Formula; Symmetry; Case; Method; Remark; Result
NbSn3S7Se; R3m; -; r²SCAN; -; density of electronic states g(E) within roughly 0.4 eV on either side of the Fermi level 0.311 states/eV per atom
LaIr2In9; P6/mmm; -; GGA-PBEsol; -; computed Eg 0.00 eV
C10H18Br2N4S2Sn; P-1; -; r2SCAN+D3(BJ); doubtful; harmonic mean of the directional hole effective masses 3.795 mₑ
In3SnBi; P21/m; -; HSE; -; formation energy per atom 0.04 eV/atom
Pd3Ni3Ag2AuSn6; R3; +1% (10-10) biaxial strain; HSEsol; -; computed Eg 0.00 eV
MnNbS4; P2/m; in the NbWS4 lattice; rev-vdW-DF2; -; "density of electronic states g(E) within roughly 0.2 eV on either side of the Fermi level 0.437 states/eV per atom; spin polarization near EF -61.12 %; largest on-site spin moment 2.188 μB"
Li12As2BiP; Imm2; -3.6% uniaxial strain along [010]; PET-OMAD-S (machine-learned potential); -; "E_strain 6.491 meV atom⁻¹; axial stress under uniaxial loading (tensile positive) -3.666 GPa"
orthorhombic strontium stannate; Pnma; shear strain of +1.8% between the [001] and [010] directions; GGA-PBEsol; -; "harmonic mean of the directional hole effective masses 1.901 mₑ; E_strain 1.119 meV atom⁻¹; shear stress 1.432 GPa"
WCoNi2Ge2; P4mm; -; GGA-PBEsol; -; "density of electronic states g(E) within roughly 0.2 eV on either side of the Fermi level 1.081 states/eV per atom; spin polarization near EF -25.13 %; largest on-site spin moment 0.532 μB"
CoNi4Cu3; P2/m; +1% (001) biaxial strain; GGA-PBEsol; -; "density of electronic states g(E) within roughly 0.2 eV on either side of the Fermi level 1.138 states/eV per atom; spin polarization near EF -60.46 %; largest on-site spin moment 1.752 μB; E_strain 2.616 meV atom⁻¹; mean biaxial stress (tension positive) 3.891 GPa"
WZnGa2; I-4m2; -; r²SCAN; -; frequency of the lowest Γ-point optical mode (negative values denote imaginary frequencies) 78.34 cm^-1
Rb2CuNiCl6; P-3m1; +2% (0001) biaxial strain, out-of-plane dimension fixed; MACE-MPA-0 (machine-learned potential); -; "E_strain 2.609 meV atom⁻¹; mean biaxial stress (tension positive) 0.733 GPa"
In6Se3S2; R-3m; -; r²SCAN; -; cell volume per atom 25.8 Å^3/atom
Cd3MgS2Se2; Cmmm; +0.5% strain applied along the [010] axis; MACE-MPA-0 (machine-learned potential); -; "E_strain 0.141 meV atom⁻¹; axial stress under uniaxial loading (tensile positive) 0.410 GPa"
LaGa2Si2; P-3m1; -; SevenNet-0 (machine-learned potential); -; frequency of the lowest Γ-point optical mode (negative values denote imaginary frequencies) 56.70 cm^-1
Ti4ReCo; Cmmm; -; HSE; -; formation energy per atom -0.21 eV/atom